Q: What does HSE06 on r2SCAN geometries give for an O atom (bonded to 3 In and 1 Zn at 2.01 to 2.42 Å) in InGaZnO₄ in a low-density amorphous state at 5.53 g/cm³ (no defects, quench #8) (remark: such values missed their lab check; a learned potential made the glass)?
A: The C_Q(¹⁷O) is -2.29 MHz.